DFT results

Formula, Space group, Case, Functional, Remark, Result
tetragonal Ca10Si6F(101) surface, I-42m, half a layer of SiF termination above Ca, r²SCAN, -, surface energy per unit area 1.01 J m-2
Ga4As3P, P-43m, "interstitial As, in the growth that favours it most", r2SCAN with HSE06 band edges, -, formation energy (EF = Eg/2) 3.76 eV
hexagonal rhodium monotelluride (RhTe), P6_3/mmc, "(10-10) face, Te termination above 2 Rh", r²SCAN, -, outward shift δz of outer Te atoms with respect to mid-slab -0.11 angstrom
tetragonal AgPd2(103) surface, I4/mmm, AgPd2 termination above AgPd2, r²SCAN, -, WF 5.01 eV
orthorhombic PdK2S2(001) surface, Immm, K termination above PdS2, r²SCAN, -, calculated forbidden gap width at the crystal surface 1.15 eV
zinc-blende InAs, F-43m, In vacancy, r2SCAN+rVV10 with HSE06 band edges, -, E(0/+) - E_VBM 0.42 eV; E_CBM - E(0/+) 0.00 eV
monoclinic Cd2Cu2Ba2S5(100) surface, C2/m, Ba termination above S, r²SCAN, -, outward shift δz of outer Ba atoms with respect to mid-slab -0.35 angstrom
Hf3GeO8, I-42m, -, r²SCAN, -, minimum Ge–O interatomic distance 1.77 angstrom; minimum Hf–O interatomic distance 2.03 angstrom
orthorhombic Al2Cr(210) surface, Pnma, Al2Cr termination above Al2Cr, r²SCAN, -, local magnetic moment of the topmost Cr atoms 3.41 μ_B
cubic ordered InAs0.875P0.125, F-43m, "C replacing As, Wyck. 4a, frac. coords. 0 0 0, most defect-favoring growth limit", r2SCAN+rVV10 with HSE06 band edges, -, formation energy (EF = Eg/2) 2.63 eV
monoclinic NbMnS5, P2_1/m, -, r2SCAN+rVV10, -, "E_exf per unit area 22.0 meV/Å²; E_exf 53 meV/atom; monolayer density of states at the Fermi level 0.36 per eV per atom; Φ_monolayer 4.87 eV; single-layer thickness (outermost atoms, center to center) 7.31 angstrom"
fluorite-type Ga2Au(110) surface, -, half a layer of Ga2Au termination above Ga2Au, r²SCAN, -, outward shift δz of outer Au atoms with respect to mid-slab -0.33 angstrom; outward shift δz of outer Ga atoms with respect to mid-slab -0.28 angstrom
triclinic UTe4Br5(011) surface, P-1, "Te termination above Te, Te (out of Te2Br), Te, Te, TeBr (out of Te2Br), TeBr, Te and 2 Br, from the bulk band edges", r2SCAN+rVV10, -, ionization energy 5.04 eV
NaBC6H3F5, P21, "(10-2) surface, ending in F over H", r2SCAN+rVV10, -, outward shift δz of outer F atoms with respect to mid-slab 0.06 angstrom
orthorhombic BiCa4NTe(010) surface, Cmcm, 2 Ca termination above BiTe, r2SCAN+rVV10, -, isotropic part of the surface stress tensor (positive for tension) 0.5 N/m
trigonal caesium hexafluorozirconate (Cs2ZrF6), P-3m1, Ba replacing Cs, r2SCAN with HSE06 band edges, further charges may be stable, "E_ZPL (hole capture, initial charge 0) 7.11 eV; Franck-Condon shift dFC for capture of a hole by a center of charge 0 1.59 eV; mean phonon energy ħω for hole capture at q = 0 48 meV; Huang–Rhys factor (lower bound) for hole capture in the 0 charge state 33.1; classical barrier ΔEb for non-radiative hole capture in the 0 charge state 4.79 eV; luminescence peak if a centre of charge 0 captures a hole radiatively 5.52 eV"